| compound | space group | functional | rigidity modulus [GPa] | elastic modulus [GPa] | Poisson coefficient | crystal density [g/cm3] | bulk modulus under hydrostatic loading [GPa] | elastic anisotropy (universal index) | expt. |
|---|---|---|---|---|---|---|---|---|---|
| BaZr<sub>2</sub>F<sub>10</sub> | C2/c | r2SCAN | 15.7 | 41.6 | 0.32 | 4.24 | 38.3 | 3.6 | BaZr2F10 (β): density 4.35 g/cm³ |
| Nd<sub>5</sub>Bi<sub>3</sub> | P6<sub>3</sub>/mcm | r²SCAN+rVV10 | 32.5 | 82.8 | 0.27 | 8.86 | 60.8 | 0.09 | - |
| PtN<sub>2</sub>Se<sub>2</sub> | C2/m | r²SCAN+rVV10 | 13.2 | 33.0 | 0.25 | 5.76 | 12.9 | 8.5 | - |
| CaZrTi<sub>2</sub>O<sub>7</sub> | C2 | r2SCAN | 37.3 | 102 | 0.36 | 3.64 | 117 | 1.1 | - |
| Sc<sub>6</sub>RuRh | I4/mmm | r2SCAN | 39.8 | 102 | 0.28 | 4.70 | 75.9 | 0.91 | - |
| SrHf<sub>15</sub>O<sub>31</sub> | P1 | r2SCAN | 86.7 | 227 | 0.31 | 9.59 | 195 | 0.34 | - |
| Ta<sub>4</sub>InC<sub>3</sub> | P6<sub>3</sub>/mmc | r2SCAN | 144 | 360 | 0.25 | 13.6 | 239 | 0.02 | - |
| Zr<sub>2</sub>RhGe<sub>2</sub> | P4/mbm | r2SCAN | 90.3 | 228 | 0.26 | 8.16 | 160 | 0.22 | - |
| SrZn<sub>2</sub>MnF<sub>8</sub> | I-4 | r²SCAN+U | 14.6 | 41.4 | 0.41 | 4.57 | 78.8 | 5.2 | - |
| SrNiSiN | P4/nmm | r2SCAN | 52.2 | 135 | 0.30 | 5.05 | 110 | 0.18 | - |
| CaIrZnSn | Cmc2<sub>1</sub> | r2SCAN | 32.0 | 83.2 | 0.30 | 8.45 | 65.0 | 1.3 | - |
| ScTaN<sub>2</sub> | P6<sub>3</sub>/mmc | r2SCAN | 211 | 511 | 0.21 | 9.83 | 293 | 0.01 | - |